NbSn2 (Fddd), (010) surface by r2SCAN => work function 4.07 eV
SnK2Te3 (Cmce, orthorhombic) by r²SCAN+rVV10 => formation energy -0.84 eV per atom
diamond cubic Si (Fd-3m) by r2SCAN => formation energy 0.00 eV per atom
Zn2PtCa (Pnma, orthorhombic), (110) facet by r2SCAN => work function 3.43 eV